r2SCAN0 run on orthorhombic AuZn2F5 (space group #63) (remark: without LO-TO splitting) finished: highest-frequency Γ mode without LO–TO splitting = 500 cm⁻¹
r2SCAN run on rhombohedral AlGa3O6 (space group #148) (remark: without LO-TO splitting) finished: highest-frequency Γ mode without LO–TO splitting = 741 cm⁻¹